{"formula": "OH-terminated α-cristobalite SiO2(101), 4.9 single SiOH/nm²", "case": "reaction O-Sb(OEt)2* + Te(SiMe3)2 → O-Sb(OEt)(Te(SiMe3))* + SiMe3(OEt) (ligand swap with a co-reactant; following O-H* + Sb(OEt)3 → O-Sb(OEt)2* + EtOH; the grafted Sb is bonded to one O of the surface), lateral cell area of 1.63 nm²", "xc": "ωB97M-V//r2SCAN+rVV10", "remark": "not checked against measurements", "activation energy from the adsorbed state [eV]": 0.95, "ETS − E(separated reactants) [eV]": 0.10, "Eb,rev referenced to the adsorbed products [eV]": 0.85}
{"formula": "H/Si0.5Ge0.5(100)-(2×1) at a coverage of one H on each dimer atom", "case": "etch step (*GeH)(*Si)2Si(OH) + H2O(g) → (*Si)2Si(OH)2 + *GeH2 (H2O breaking the Si-Ge dimer bond), initial coordination shell of Si: O at 1.66 Å, two Si at 2.35 and 2.36 Å, Ge at 2.47 Å, rupture of the 2.47 Å bond, supercell area 1.22 nm²", "xc": "HSE06-D3(BJ)//r2SCAN+rVV10 with a ωB97M-V cluster correction", "remark": "r2SCAN+rVV10 missed its lab check on barriers; one random arrangement of the alloy", "activation energy from the adsorbed state [eV]": 1.21}
{"formula": "bare W(110)", "case": "reaction Ti(NMe2)3* → Ti(NMe2)2* + NMe2* (further dissociation; following Ti(NMe2)4 → Ti(NMe2)3* + NMe2*; the grafted Ti is bonded to four W of the surface), 1.13 nm² cell", "xc": "r2SCAN+rVV10", "remark": "not checked against measurements", "forward activation energy [eV]": 0.38, "activation energy of the reverse reaction [eV]": 0.49}
{"formula": "β-Si3N4(0001) with respective NH2 and NH surface densities of 6.0 and 6.0 nm⁻²", "case": "reaction B-N-H* + Ti(NMe2)4 → B-N-Ti(NMe2)3* + HNMe2 (next cycle's ligand exchange; following N-H* + BCl3 → N-BCl2* + HCl and then N-BCl2* + NH3 → N-BCl(NH2)* + HCl and then N-BCl(NH2)* + NH3 → N-B(NH2)2* + HCl; the grafted B is bonded to one NH of the surface), lateral cell size 1.50 nm²", "xc": "r2SCAN+rVV10", "remark": "this method missed its lab check on barriers", "activation energy from the adsorbed state [eV]": 0.60, "barrier height measured from the separated reactants [eV]": -0.16, "reverse activation barrier Ea,r with respect to the adsorbed products [eV]": 0.81, "maximum rise in energy from any state to a later one on the full reaction and desorption profile [eV]": 0.60}
{"formula": "bare amorphous HfO2", "case": "ligand transfer O* + SO2Cl2 → O-SO2Cl* + Cl*, which hands Cl to a top Hf atom (originally bonded to 5 O), 1.19 nm² cell", "xc": "ωB97M-V//r2SCAN+rVV10", "remark": "not checked against measurements; one patch of a glass that a learned potential made", "activation energy from the adsorbed state [eV]": 0.60, "ETS − E_separated reactants [eV]": -0.53}
{"formula": "mono-Cl-terminated Si(100)-(2×1) (one Cl bonded to each dimer atom)", "case": "etch step (*Si)2(*SiCl)SiCl + Cl(g) → (*Si)(*SiCl)SiCl2 + *Si• (Cl• breaking the Si-Si back bond; biaxially strained by -2%), A = 1.14 nm² per surface cell", "xc": "r2SCAN+rVV10", "remark": "this method missed its lab check on barriers; a barrierless path may exist; a lower path may exist; semilocal DFT tends to lower or remove radicals' barriers; the saddle may be that of another motion", "activation energy from the initial state [eV]": 0.22}
{"formula": "hydroxylated In2O3 (bixbyite) (111), 3.4 bridging OH/nm^2", "case": "reaction O-In(NMe2)2* + H2O → O-In(NMe2)(OH)* + HNMe2 (co-reactant's ligand exchange; following O-H* + In(NMe2)3 → O-In(NMe2)2* + HNMe2; the grafted In is bonded to two O of the surface), lateral cell area of 1.78 nm²", "xc": "HSE06-D3(BJ)//r2SCAN+rVV10", "remark": "r2SCAN+rVV10 missed its lab check on barriers; a higher saddle may lie on the way; the barrier may be largely the molecule's release from another site", "activation energy from the adsorbed state [eV]": 0.78, "ETS − E(separated reactants) [eV]": -0.44, "Eb,rev referenced to the adsorbed products [eV]": 0.36, "maximum uphill energy along the full pathway through desorption, from any state to any later one [eV]": 1.20}
{"formula": "otherwise H-terminated 4H-SiC(11-20)", "case": "reaction SiCl2(g) + CH3* → CH2(SiHCl2)* (insertion in a surface bond) at a surface Si atom, a neighbouring C is H-terminated, 1.07 nm² supercell", "xc": "r2SCAN+rVV10", "remark": "not checked against measurements; a higher saddle may lie on the way", "activation energy from the adsorbed state [eV]": 2.06, "barrier height measured from the separated reactants [eV]": 1.36, "activation barrier for the reverse reaction [eV]": 3.28, "effective barrier (largest climb from any state to a later one along the reaction path) [eV]": 2.06}
{"formula": "Nb(110) with 3.3×10¹⁴ cm⁻² F adsorbed on the terrace", "case": "etch step *NbF + *F → NbF2(g) (the Nb is an adatom, and takes F from the terrace), A = 1.23 nm² per surface cell", "xc": "r2SCAN+rVV10", "remark": "not checked against measurements; a higher saddle may lie on the way", "barrier height [eV]": 0.35, "reverse barrier height referenced to the adsorbed products [eV]": 0.69}
{"formula": "adsorbate-free GaSb(110)", "case": "reaction Bi(CH3)3(g) → Bi(CH3)2* + CH3* (dissociative adsorption; Bi(CH3)2 goes to the Sb atom and CH3 to the Ga atom) at two bonded surface atoms (bare Ga and bare Sb), lateral cell area of 1.58 nm²", "xc": "RPBE//r2SCAN+rVV10", "remark": "r2SCAN+rVV10 missed its lab check on barriers; a higher saddle may lie on the way", "activation energy from the adsorbed state [eV]": 1.27, "ETS − E(separated reactants) [eV]": 1.34, "activation energy of the reverse reaction [eV]": 1.75, "overall reaction barrier, maximum energy rise from any state to a subsequent state [eV]": 1.34}
{"formula": "a-Y2Si2O7", "case": "reaction Si-O + NH3 → Si-NH2 + H-O of one molecule with one Si-O bond, single site chosen for a low-energy product: bond length 1.65 Å, Si under attack bound to 4 O, departing O bound to 1 Si and 2 Y with angles of 92° and 122° to that bond", "xc": "rev-vdW-DF2 on r2SCAN+rVV10 geometries", "remark": "barely checked against measurements; a learned potential made the glass; other bonds change too; probably about 0.2 eV too low, to judge by coupled cluster on molecules; the search is unsure in glasses with a metal; includes the molecule's move from another atom, where it may react more easily", "activation barrier ΔE‡ referenced to the molecule's most stable precursor state at the bond [eV]": 0.73}
{"formula": "hydroxylated monoclinic ZrO2(001), with 7.5 bridging OH per nm²", "case": "reaction O-H* + InMe3 → O-InMe2* + CH4 (first ligand exchange), 1.07 nm² cell", "xc": "HSE06-D3(BJ)//r2SCAN+rVV10", "remark": "r2SCAN+rVV10 missed its lab check on barriers", "activation energy from the adsorbed state [eV]": 0.60, "barrier height measured from the separated reactants [eV]": -0.67, "reverse activation barrier Ea,r with respect to the adsorbed products [eV]": 1.71, "maximum rise in energy from any state to a later one on the full reaction and desorption profile [eV]": 0.60}
{"formula": "LiF(100)", "case": "ligand transfer F* + BF2Cl → Cl* + BF3, which hands Cl to a top Li atom (originally bonded to 5 F), 1.18 nm² cell", "xc": "rev-vdW-DF2//r2SCAN+rVV10", "remark": "r2SCAN+rVV10 missed its lab check on barriers; a lower path may exist; the saddle may be that of another motion", "activation energy from the adsorbed state [eV]": 1.69, "ETS − E_separated reactants [eV]": 0.94, "reverse barrier height referenced to the adsorbed products [eV]": 0.43}
{"formula": "adsorbate-free WC(0001) ending in a top layer of W", "case": "etch step CHF3(g) → CHF2 (on 3 W) + F (on 3 W) (CHF3 breaking its C-F bond), A = 0.88 nm² per surface cell", "xc": "rev-vdW-DF2//r2SCAN+rVV10", "remark": "not checked against measurements", "activation energy from the adsorbed state [eV]": 1.15, "ETS − E_separated reactants [eV]": 0.99, "activation energy of the reverse reaction [eV]": 2.67, "overall activation energy, taken as the largest climb from any state to a later one [eV]": 1.15}
{"formula": "GaN(0001), 3/4 OH- and 1/4 H2O-terminated at the surface Ga atoms", "case": "reaction O-H* + Ti(NMe2)4 → O-Ti(NMe2)3* + HNMe2 (first ligand exchange), lateral cell area of 1.05 nm²", "xc": "r2SCAN+rVV10", "remark": "this method missed its lab check on barriers; a higher saddle may lie on the way; other bonds change too; the polar slab has an unscreened field; the saddle covers only a later part of the step; the saddle may be that of another motion", "activation energy from the start of the reaction path [eV]": 0.03, "ETS − E(separated reactants) [eV]": -1.10}
{"formula": "clean GaP(110) slab", "case": "reaction Sb(CH3)3(g) → Sb(CH3)2* + CH3* (dissociative adsorption; Sb(CH3)2 goes to the P atom and CH3 to the Ga atom) at two bonded surface atoms (bare Ga and bare P), lateral cell size 1.25 nm²", "xc": "rev-vdW-DF2//r2SCAN+rVV10", "remark": "r2SCAN+rVV10 missed its lab check on barriers; a higher saddle may lie on the way", "activation energy from the adsorbed state [eV]": 1.64, "barrier height measured from the separated reactants [eV]": 0.56, "activation barrier for the reverse reaction [eV]": 1.94}
{"formula": "a-WO3", "case": "reaction W-O + H2S → W-SH + H-O of one molecule with one W-O bond, for cleavage of one 1.94 Å bond selected for a low transition-state energy, where the attacked W has 5 O neighbors and the departing O has 2 W neighbors, with an W–O–W angle of 105°", "xc": "rev-vdW-DF2 on r2SCAN+rVV10 geometries", "remark": "barely checked against measurements; a learned potential made the glass; other bonds change too; its cells are open ones, with large voids; probably about 0.2 eV too low, to judge by coupled cluster on molecules; the search is unsure in glasses with a metal; the attacked bond doesn't fully break", "activation barrier ΔE‡ referenced to the molecule's most stable precursor state at the bond [eV]": 0.67}
{"formula": "fluorinated β-Ga2O3(010) with 11.6 F/nm²", "case": "ligand transfer F* + SiF3Cl → Cl* + SiF4, which hands Cl to a top Ga atom (originally bonded to 3 F and 2 O), A = 1.37 nm² per surface cell", "xc": "r2SCAN+rVV10", "remark": "this method missed its lab check on barriers; the barrier may be largely the molecule's release from another site; the surface is metastable, as it has a lower form", "activation energy from the adsorbed state [eV]": 0.47, "ETS − E_separated reactants [eV]": -0.47, "reverse barrier height referenced to the adsorbed products [eV]": 0.21}
{"formula": "otherwise clean InP(111)A (2×2)", "case": "reaction C(CH3)3* → H* + CH2C(CH3)2(g) (β-hydride elimination; the group's β H atom goes to the In atom that bore the alkyl) at two bonded surface atoms (In-C(CH3)3 and bare P), lateral cell area of 1.80 nm²", "xc": "r2SCAN+rVV10", "remark": "not checked against measurements; the saddle covers only part of the step", "activation energy from the start of the reaction path [eV]": 1.48, "Eb,rev referenced to the adsorbed products [eV]": 0.87}
{"formula": "(2×1)-reconstructed Ge(100) surface with each dimer atom capped by a single Br", "case": "etch step (*Ge)2(*GeBr)GeBr + H2O(g) + H2O(g) → (*Ge)2(*GeBr)Ge(OH) + HBr(g) + H2O(g) (H2O replacing Br, with a second H2O as the proton's relay), 1.28 nm² slab model", "xc": "r2SCAN+rVV10", "remark": "this method missed its lab check on barriers; the saddle may be that of another motion", "activation energy from the adsorbed state [eV]": 1.07, "energy of the transition state with respect to the infinitely separated reactants [eV]": 0.06, "reverse activation barrier with respect to the adsorbed final state [eV]": 0.16, "largest forward energy span between any two states of the reaction profile, including desorption [eV]": 1.72}
{"formula": "otherwise clean InN(10-10) surface", "case": "reaction NH2* + H* → NH* + H2(g) (elimination from an adsorbed fragment; the group's H leaves with the other site's H, and its N atom bonds to that site) at two bonded surface atoms (In-NH2 and N-H), lateral cell area of 1.61 nm²", "xc": "rev-vdW-DF2//r2SCAN+rVV10", "remark": "not checked against measurements; a higher saddle may lie on the way; the surface rearranged as it relaxed", "forward activation energy [eV]": 3.75, "ΔE‡_rev (referenced to an intermediate) [eV]": 0.72}
{"formula": "bare Ta(110)", "case": "reaction WCl4* → WCl3* + Cl* (further dissociation; following WCl5 → WCl4* + Cl*; the grafted W is bonded to four Ta of the surface), 1.23 nm² cell", "xc": "RPBE//r2SCAN+rVV10", "remark": "not checked against measurements; the starting surface has a lower form", "forward activation energy [eV]": -0.01}
{"formula": "a-Al2O3 with an areal fluorine density of 7.2×10¹⁴ cm⁻²", "case": "ligand transfer F* + Si(CH3)3(NMe2) → NMe2* + SiF(CH3)3, which hands NMe2 to a top Al atom (originally bonded to 2 O and 2 F), A = 1.11 nm² per surface cell", "xc": "RPBE//r2SCAN+rVV10", "remark": "r2SCAN+rVV10 missed its lab check on barriers; a higher saddle may lie on the way; one patch of a glass that a learned potential made; the surface is metastable, as it has a lower form", "activation energy from the adsorbed state [eV]": 1.02, "ETS − E_separated reactants [eV]": 0.93, "reverse barrier height referenced to the adsorbed products [eV]": 0.39, "effective activation energy Ea,eff (largest uphill climb from any state to a later one, desorption included) [eV]": 1.02}
{"formula": "adsorbate-free GaAs(110)", "case": "reaction GaCl3(g) → GaCl2* + Cl* (dissociative adsorption; GaCl2 goes to the As atom and Cl to the Ga atom) at two bonded surface atoms (bare Ga and bare As), lateral cell area of 1.35 nm²", "xc": "RPBE//r2SCAN+rVV10", "remark": "r2SCAN+rVV10 missed its lab check on barriers", "activation energy from the adsorbed state [eV]": 0.60, "ETS − E(separated reactants) [eV]": -0.37, "activation energy of the reverse reaction [eV]": 0.03}